Ca2CPNIBr (Pm) was studied in GLLB-SC (remark: doubtful), where its hole mass (harmonic mean over directions) equals 1.641 m_e.
CdHfN2 (I4_1/amd) was studied in vdW-DF-cx, where its hole mass (harmonic mean over directions) equals 0.580 m_e.